Crystal; Space group; Theory; Width of the hyperbolic frequency range [eV]; Average interband ε₂ between 800 and 2500 nm
Y2Al3Sn; Pmm2; DFT (r2SCAN); 0.00; 16
Ba2PtZn; Amm2, #38; DFT (r2SCAN); 0.00; 25
Sc5Au2Sb; I4/mcm, #140; DFT (r2SCAN); 0.00; 35
Ba2Pd4InGe; P-3m1, #164; DFT (r2SCAN); 0.47; 14
CrMnNi4Sn2; R-3m, #166; DFT (r2SCAN); 0.00; 23
CaCu5In; R-3m, #166; DFT (r2SCAN); 0.00; 56
LaMg7Zn5; Imm2, #44; DFT (r2SCAN); 0.00; 61
Au4Ga4Sn3; Immm, #71; DFT (r2SCAN); 0.00; 73
YAgGe2; P4/mmm, #123; DFT (r2SCAN); 0.00; 52
PdCu3Al2; Fddd, #70; DFT (r2SCAN); 0.00; 35
Sc2Ni2In; P4/mbm, #127; DFT (r2SCAN); 0.00; 44
Pt8In2Bi; P4/mmm; DFT (r2SCAN); 0.00; 51
MoCoP2; P63/mmc; DFT (r2SCAN); 0.00; 17
Li2IrPtCd2In2; P-4m2; DFT (r2SCAN); 0.00; 23
LaPt4Ga2Al; R-3m, #166; DFT (r2SCAN); 0.00; 47
Y5Cu4Au; P4/mmm; DFT (r2SCAN); 0.00; 30
BiIn2SnSe4; P2/m; r2SCAN+rVV10; 0.00; 21
CaYAu2; Amm2, #38; DFT (r2SCAN); 0.00; 43
ScNi5P2; Immm, #71; DFT (r2SCAN); 0.00; 37
Pt12CuIn3; P4/mmm, #123; DFT (r2SCAN); 0.00; 45
SrCu2Zn10; Fmmm; DFT (r2SCAN); 0.00; 55
W5Ir6Pt; Immm; DFT (r2SCAN); 0.00; 69
AgZnGa4; P2/c; DFT (r2SCAN); 0.00; 80
ThInH; Cmcm; DFT (r2SCAN); 0.00; 37